| Formula | Space group | Case | Method | Remark | Result |
|---|---|---|---|---|---|
| ordered Sn0.125Ge0.875 | Cm | As dopant on a Sn site, 1 in 4 | DFT (PBEsol) | - | ΔE_sub 0.14 eV |
| NbMoW2Se8 | Pmm2 | - | r²SCAN+D3(BJ) | - | average nearest-neighbor distance around Mo (CN = 6) 2.535 angstrom |
| O3-NaCrO2 | - | F dopant on an O site, 1 in 14 | HSE06 hybrid DFT | not the ground state | computed largest energy gap near the Fermi level 2.675 eV; computed electronic gap between occupied and empty levels 0.912 eV; net μ_spin per cell 22 μ_B; maximum site-projected spin moment 3.156 μ_B |
| MoSiC2(11-20) surface | R3m | 6.2 Å film | DFT (PBE) | - | surface energy γ 1.84 J/m2 |
| BaTe | - | (110) surface slab, about 10 Å thick, with Sr for the outermost Ba | DFT-LDA | - | ionization potential 4.53 eV |
| HfN | P63/mmc | (10-10) surface, 10.9 Å film | PW91 | doubtful: it includes the strain energy of another functional's geometry | surface energy γ 2.07 J/m2 |
| Cu2GaAlSe4 | I-4 | neutral Ga-on-Al antisite, 32-atom cell, from the pure elements | PET-OMat-S (machine-learned potential) | - | E_form 0.61 eV |
| chalcopyrite CdGeAs2 | I-42d | (110) surface, 4.2 Å film | HSE06+D3(BJ) | - | ionization potential 5.71 eV |
| ordered GaTe0.5Se0.5 | Cm | two-dimensional crystal, 1 layer | PBE+D3(BJ) | - | harmonic average of the effective mass of holes over crystal directions 0.371 m0 |
| ordered Al1.5Ga0.5O3 | R3 | Hg dopant on a Ga site, 1 in 4 | DFT (PBE) | - | net μ_spin per cell 0.998 μ_B; maximum site-projected spin moment 0.162 μ_B |
| Ta2NbAl9 | C2/m | (100) surface, 4.2 Å film | DFT-LDA | - | DOS within ~0.2 eV of E_F 1.139 states/eV per atom |
| BaCa2F6 | Immm | (010) surface, 8.7 Å film | PBE+D3 | - | EA 2.07 eV |